DFT results

compound & symmetry & measured & theory & result \\
\hline
tetragonal ordered In₀.₂₅Al₀.₇₅Sb & I4̄2m & - & r2SCAN meta-GGA & density 4.61 g/cm³; energy above competing phases 3 meV/atom; cohesive energy 3.18 eV/atom \\
tsumoite (BiTe) & - & density = 8.23 g/cm³ (tsumoite, calculated from X-ray cell) & DFT (PBEsol) & density 8.31 g/cm³; energy above competing phases 3 meV/atom; states at Fermi level 0.02 per eV per atom \\
monoclinic Ba₃S₇Zr₂ & C2 & - & r2SCAN+rVV10 & density 4.27 g/cm³; energy above competing phases 37 meV/atom; cohesive energy 5.52 eV/atom \\
TiNbTe4 & C2/m & - & r2SCAN+D4 & density 6.55 g/cm³; energy above competing phases 3 meV/atom; states at Fermi level 0.38 per eV per atom \\